When HfCl4 adsorbed on a full inhibitor layer of butyl(dimethylamino)dimethylsilane (bound by SiMe2(nBu)(NMe2) + H* → SiC6H15* + C2H7N; 2.1 per nm²) on amorphous SiO2 with 4.1×10¹⁴ OH/cm² (cell footprint 1.45 nm²) is calculated with transition-state theory on optB88-vdW//r²SCAN+rVV10 (remark: not checked against measurements; one patch of a glass that a learned potential made; the slab has a lower form; with estimated vibrations), the Arrhenius E_des for intact molecular desorption at 250 °C is 0.89 eV, the log10(k_des/s⁻¹) for molecular desorption at 150 °C is 6.7, the log10(k_des/s⁻¹) for molecular desorption at 250 °C is 8.7 and the log10(k_des/s⁻¹) for molecular desorption at 350 °C is 10.1.